BaPtS6 [P-1, #2] was studied in vdW-DF-cx (remark: doubtful), where its effective mass of electrons equals 0.93 m_e.
Within DFT-LDA, SICl [P1, #1] is found to have a theoretical E_g^dir of 0.875 eV.
Ca2Pd3Cu [R-3m, #166] was studied in r2SCAN+SOC, where its DOS within ~0.2 eV of E_F equals 0.363 states/eV per atom.
SrPdO3 [C2/m, #12] ((010) in-plane biaxial strain of +1%) was studied in r2SCAN+D3(BJ), where its theoretical band gap equals 1.68 eV.
BeCdZn2S4 [R3m, #160] was studied in SevenNet-0 (machine-learned potential), where its wavenumber of the lowest-lying optical phonon at the Brillouin zone centre (negative if imaginary) equals 46.33 1/cm.
Within MACE-MPA-0 (machine-learned potential), TaZn6Al [P4/mmm] is found to have a wavenumber of the lowest-lying optical phonon at the Brillouin zone centre (negative if imaginary) of 86.48 1/cm.
Within SCAN, ScAg4Al [F-43m, #216] (in the ScCu4Al lattice) is found to have a DOS within ~0.2 eV of E_F of 0.193 states/eV per atom.
Within DFT-LDA, HfZrMoIr [P4mm, #99] is found to have a DOS within ~0.2 eV of E_F of 0.849 states/eV per atom and an average v_F of 3.233 10⁵ m/s.
La2Ni3Ge [P-6m2, #187] was studied in HISS+SOC, where its wavenumber of the lowest-lying optical phonon at the Brillouin zone centre (negative if imaginary) equals 71.36 1/cm.
ScGe2SbS5 [Cm, #8] was studied in r2SCAN meta-GGA, where its theoretical band gap equals 1.31 eV.
Within r2SCAN meta-GGA, RhIr4Al5 [P4/mmm] is found to have a resistivity ρ at 300 K of 4.2 μΩ cm.
Within r2SCAN meta-GGA, CuAu-type InGaAs2 (uniaxial [001] strain of +2%) is found to have a cell volume per atom of 25.7 Å3/atom.